When Al4 S1 Sb4 Zn1 (R3m) is calculated with DFT (r2SCAN) (remark: without LO-TO splitting), the top zone-centre optical mode is 438 cm-1.

When Al3 Co2 Ir1 (P4/mmm) is calculated with DFT (PBEsol) (remark: without LO-TO splitting), the top zone-centre optical mode is 422 cm-1.

We ran DFT (r2SCAN) on Al2 Ga1 N3 (P3m1) (remark: without LO-TO splitting) and found that its top zone-centre optical mode is 798 cm-1.

When N2 V1 W2 Zr1 (Amm2) is calculated with DFT (PBEsol) (remark: without LO-TO splitting), the top zone-centre optical mode is 731 cm-1.